Simulation summary

At the r2SCAN level, Ca2KRbSb2 (P4mm) shows a lattice parameter a of 5.369 Å and a lattice parameter c of 8.391 Å.
At the rVV10 level, lead at the silver position (PbAg) in AgC4N3 (Ima2) (sublattice concentration 1/4) shows a lattice parameter a of 7.920 Å, a lattice constant b of 9.735 Å, a lattice parameter c of 6.635 Å, a doped-site bond distance d_avg, averaged over the 3 nearest neighbours of 2.580 Å and a volume change per atom of 4.080 %.
According to r2SCAN, selenium at the phosphorus position (SeP) (site 2 of 2) in Sc8P3S4 (C2/m) (sublattice concentration 1/6) has a lattice parameter a of 10.45 Å, a lattice constant b of 10.47 Å, a lattice parameter c of 7.386 Å, a doped-site bond distance d_avg, averaged over the 6 nearest neighbours of 2.699 Å and a volume change per atom of 0.740 %.
According to PBEsol, chalcopyrite GaAgTe2 has a lattice parameter a of 6.276 Å and a lattice parameter c of 12.11 Å. As measured, GaAgTe2 (I-42d) has a = 6.283, c = 11.94 Å (chalcopyrite).
At the PBEsol level, Nb6Fe6SO23 (P1) (remark: not the ground state) shows a lattice parameter a of 7.768 Å, a lattice constant b of 7.955 Å and a lattice parameter c of 8.507 Å.
At the HSE06 level, ZnBaSe2 (P42/m) shows a lattice parameter a of 7.302 Å, a lattice parameter c of 5.368 Å, a mass density of 4.185 g/cm3, a mean nearest-neighbour distance of 2.686 Å and a minimum interatomic distance of 2.504 Å.
At the r2SCAN level, AlAgAuY (F-43m) shows a lattice parameter a of 6.785 Å, a mass density of 8.947 g/cm3, a mean nearest-neighbour distance of 2.938 Å and a minimum interatomic distance of 2.938 Å.
According to HSE06, strontium at the calcium position (SrCa) (next to 7 Se) in CaAsSe3 (P1) (with 16.7% strontium) has a lattice parameter a of 5.974 Å, a lattice constant b of 6.001 Å, a lattice parameter c of 8.339 Å, a doped-site bond distance d_avg, averaged over the 7 nearest neighbours of 3.162 Å and a volume change per atom of 1.416 %.
According to PBEsol, antimony at the silicon position (SbSi) in UBaSi2O8 (Cmcm) (sublattice concentration 1/4) has a lattice parameter a of 5.746 Å, a lattice constant b of 17.20 Å, a lattice parameter c of 7.500 Å, a doped-site bond distance d_avg, averaged over the 4 nearest neighbours of 1.967 Å and a volume change per atom of 4.036 %.
At the r2SCAN level, Al7Cu2Hf3 (R-3m) shows a lattice parameter a of 5.241 Å, a lattice parameter c of 24.29 Å, a mass density of 7.340 g/cm3, a mean nearest-neighbour distance of 2.618 Å and a minimum interatomic distance of 2.465 Å.
At the r2SCAN level, Ge substituting for Ga (4-fold site) in CaCoGa4 (Cmcm) (12.5% Ge) shows a lattice parameter a of 4.062 Å, a lattice constant b of 15.59 Å, a lattice parameter c of 6.460 Å, a doped-site bond distance d_avg, averaged over the 4 nearest neighbours of 2.430 Å and a volume change per atom of -0.353 %.
According to PBEsol, aluminum at the gallium position (AlGa) (12-fold site) in Ga5PtU (P4/mmm) (with 10% aluminum) (remark: not the ground state) has a lattice parameter a of 4.298 Å, a lattice parameter c of 6.712 Å, a doped-site bond distance d_avg, averaged over the 12 nearest neighbours of 2.945 Å and a volume change per atom of -0.009 %.
At the r2SCAN level, Co substituting for Rh in Mg2RhAl3 (R-3m) (1 in 4) shows a lattice parameter a of 5.267 Å, a lattice parameter c of 12.34 Å, a doped-site bond distance d_avg, averaged over the 6 nearest neighbours of 2.506 Å and a volume change per atom of -1.046 %.
At the PBEsol level, Fe4Pt3Ni5 (Pm) shows a lattice parameter a of 5.155 Å, a lattice constant b of 3.629 Å and a lattice parameter c of 8.139 Å.
According to r2SCAN, platinum at the iron position (PtFe) (14-fold site) in Al3Fe4B2 (P4/mmm) (sublattice concentration 1/16) has a lattice parameter a of 8.082 Å, a lattice parameter c of 2.772 Å, a doped-site bond distance d_avg, averaged over the 2 nearest neighbours of 2.155 Å and a volume change per atom of 1.825 %.
According to r2SCAN, Hg substituting for In (site 3 of 3) in Au4In5Sn3 (I-42m) (10% Hg) (remark: doubtful: the k-mesh, or the interpolation on it, may be too coarse) has a lattice parameter a of 6.641 Å, a lattice parameter c of 13.15 Å and a volume change per atom of -0.390 %.
At the r2SCAN level, Al substituting for Sb in YGa2Sb (P4/mmm) (1 in 8) shows a lattice parameter a of 4.495 Å, a lattice parameter c of 4.282 Å, a doped-site bond distance d_avg, averaged over the 12 nearest neighbours of 3.007 Å and a volume change per atom of -1.440 %.
At the r2SCAN level, Pd2PtFe3 (Pmmm) shows a lattice parameter a of 2.722 Å, a lattice constant b of 3.726 Å and a lattice parameter c of 8.156 Å.
According to HSE06, perovskite SnCdO3 has a lattice parameter a of 5.585 Å, a lattice constant b of 7.902 Å, a lattice parameter c of 5.469 Å, a mass density of 7.681 g/cm3, a mean nearest-neighbour distance of 2.097 Å and a minimum interatomic distance of 2.051 Å. Measurements on SnCdO3 (Pnma) find a = 7.8 Å (perovskite, monoclinic pseudocubic cell, 8 formula units, on the paper's own axes) and a density of 7.615 g/cm³ (perovskite type, X-ray cell volume).
At the r2SCAN level, In3Pd2 (P-3m1) shows a lattice parameter a of 4.553 Å and a lattice parameter c of 5.562 Å. As measured, it has a = 4.53, c = 5.5 Å (D5_13 type).
At the r2SCAN level, SnSi7C2Ge6 (Imm2) shows a lattice parameter a of 7.538 Å, a lattice constant b of 7.583 Å and a lattice parameter c of 10.65 Å.
At the r2SCAN level, ScMg15 (P-6m2) shows a lattice parameter a of 6.413 Å and a lattice parameter c of 10.22 Å.
At the r²SCAN+D3(BJ) level, ZrTaSe2Te2 (C2/m) shows a lattice parameter a of 6.469 Å, a lattice constant b of 3.735 Å, a lattice parameter c of 12.97 Å, a mass density of 7.263 g/cm3, a mean nearest-neighbour distance of 2.738 Å and a mean interatomic distance between tantalum and its 6 nearest neighbouring atoms of 2.796 Å.
According to PBEsol, CsCl-type FeCo has a lattice parameter a of 2.802 Å. As measured, it has a = 2.85 Å (B2, 298 K).